Crystal; Space group; Functional; DOS near E_F (about ±0.4 eV) [states/eV per atom]
Nb₆WPd; I4/mmm, no. 139; DFT-r2SCAN; 0.809
copper germanium sulfide; Imm2, no. 44; AM05; 0.133